Computed values

HSE06 hybrid DFT gives monoclinic SrMgYWO6 (Cm) a density of states within about 0.2 eV of the Fermi level of 0.251 states/eV per atom, a shear modulus (Hill average) of 70.79 GPa, a Young's modulus (Hill average) of 184.2 GPa, a Poisson's ratio (Hill average) of 0.301, a longitudinal speed of sound in a polycrystal of 6.315 km/s and a transverse speed of sound in a polycrystal of 3.369 km/s.
r2SCAN+rVV10 gives tetragonal Y4LaAl5 (P4/mmm) (cell parameters taken from Y4ScAl5) a density of states within about 0.2 eV of the Fermi level of 0.300 states/eV per atom.
HSE06 hybrid DFT predicts that tetragonal Nb3Cu2 (I4/mmm) has a density of states within about 0.2 eV of the Fermi level of 0.441 states/eV per atom.
optB88-vdW gives cubic CoSn2 (Fm-3m) (biaxially strained by -0.5% in the (001) plane) a density of states within about 0.2 eV of the Fermi level of 0.658 states/eV per atom, a mean Fermi velocity of 4.962 10⁵ m/s, an energy relative to the unstrained cell of 0.435 meV/atom and a mean in-plane stress, positive in tension of -0.751 GPa.
DFT (PBEsol) predicts that cubic In3BN4 (P-43m) (pressurized to 9 GPa) has a density of states within about 0.2 eV of the Fermi level of 0.036 states/eV per atom.
DFT-LDA gives orthorhombic SnHg3Se2Te2 (Fmm2) a density of states within about 0.2 eV of the Fermi level of 0.397 states/eV per atom, a shear modulus (Hill average) of 19.23 GPa, a Young's modulus (Hill average) of 51.97 GPa, a Poisson's ratio (Hill average) of 0.351, a longitudinal speed of sound in a polycrystal of 3.009 km/s and a transverse speed of sound in a polycrystal of 1.441 km/s.
DFT (PBEsol) gives rhombohedral Pd5Sn (R32) a density of states within about 0.2 eV of the Fermi level of 0.639 states/eV per atom, a shear modulus (Hill average) of 51.84 GPa, a Young's modulus (Hill average) of 142.4 GPa, an elastic constant C11 of 271.3 GPa, an elastic constant C12 of 167.1 GPa and an elastic constant C13 of 131.4 GPa.
BLYP predicts that tetragonal CaPd2GeSi (I4mm) has a density of states within about 0.2 eV of the Fermi level of 0.561 states/eV per atom.